At the r2SCAN+rVV10 level, bis(cyclopentadienyl)dihydridomolybdenum adsorbed on a full inhibitor layer of acetic acid (bound by AcOH → C2H3O2* + ½ H2; 5.6 per nm²), less one molecule per cell, on TiN(100) (clean surface) (surface cell area 1.78 nm²) (remark: not checked against measurements) shows a molecular adsorption energy (negative if bound) of -1.20 eV.
At the ωB97M-V//r2SCAN+rVV10 level, (dimethylamino)trimethylsilane adsorbed on amorphous Si3N4 with 4.3 F and 4.3 NH per nm² (1.16 nm² cell) (remark: not checked against measurements; one patch of a glass that a learned potential made; the slab has a lower form) shows a molecular adsorption energy (negative if bound) of -0.82 eV.
According to rev-vdW-DF2//r2SCAN+rVV10, tetrakis(ethylmethylamido)hafnium adsorbed on a full inhibitor layer of acetic acid (bound by AcOH + OH* → C2H3O2* + H2O; 3.4 per nm²) on amorphous SiO2 film surface with an areal OH density of 4.1/nm² (surface cell area 1.45 nm²) (remark: not checked against measurements; one patch of a glass that a learned potential made; the slab has a lower form) has a molecular adsorption energy (negative if bound) of -0.86 eV.
According to optB88-vdW//r2SCAN+rVV10, bis(cyclopentadienyl)ruthenium adsorbed on a full inhibitor layer of acetic acid (bound by AcOH → C2H3O2* + ½ H2; 7.6 per nm²), less one molecule per cell, on clean Ru(0001) (surface cell area 1.57 nm²) (remark: not checked against measurements) has a molecular adsorption energy (negative if bound) of -0.60 eV.
At the rev-vdW-DF2//r2SCAN+rVV10 level, tetrakis(ethylmethylamido)hafnium adsorbed on a full inhibitor layer of (dimethylamino)trimethylsilane (bound by SiMe3(NMe2) → SiC5H14N* + ½ H2; 2.0 per nm²) on bare W(110) (1.48 nm² cell) (remark: not checked against measurements; its electronic state is in doubt) shows a molecular adsorption energy (negative if bound) of -0.68 eV.
According to optB88-vdW//r2SCAN+rVV10, H2 adsorbed on a full inhibitor layer of aniline (bound by aniline + OH* → C6H6N* + H2O; 4.5 per nm²) on amorphous Al2O3 film surface with an areal OH density of 7.2/nm² (surface cell area 1.11 nm²) (remark: r2SCAN+rVV10 missed its lab check on layers' densities and losses; one patch of a glass that a learned potential made; the slab has a lower form) has a molecular adsorption energy (negative if bound) of -0.10 eV.
According to HSE06-D3(BJ)//r2SCAN+rVV10, tetrakis(dimethylamido)hafnium adsorbed on a full inhibitor layer of bis(dimethylamino)dimethylsilane (bound by SiMe2(NMe2)2 + H* → SiC4H12N* + C2H7N; 1.7 per nm²), less one molecule per cell, on amorphous HfO2 with 6.7 OH per nm² (1.19 nm² cell) (remark: not checked against measurements; one patch of a glass that a learned potential made) has a molecular adsorption energy (negative if bound) of -1.71 eV.
At the optB88-vdW//r2SCAN+rVV10 level, H2O adsorbed on a full inhibitor layer of pivalic acid (bound by tBuCOOH → C5H9O2* + ½ H2; 3.4 per nm²) on bare Cu(111) (1.48 nm² cell) (remark: r2SCAN+rVV10 missed its lab check on layers' densities and losses) shows a molecular adsorption energy (negative if bound) of -1.04 eV.